DFT results

vdW-DF gives ordered Sc0.6Ga0.4N (I-4m2) (remark: doubtful: it includes the strain energy of another functional's geometry) a ΔEf of -1.34 eV per atom.